First-principles data

* monoclinic HfO2 [No. 14], hafnium–oxygen divacancy (VHf–VO), charge -3, spin 1/2, on the O site with 3 Hf at a mean 2.08 Å, about C1 symmetry, nucleus: Hf with 6 O at 2.04 to 2.24 Å, 3.38 Å from the atom with the most spin: DD-PBE0 on HSE06 geometries (remark: hardly checked against measurements for such a metal; the orbital term is left out, and may be large; the isotropic part lacks core polarization) isotropic ¹⁷⁷Hf hyperfine coupling a 152 MHz, axial ¹⁷⁷Hf hyperfine coupling b (A∥ = a + 2b) 11.6 MHz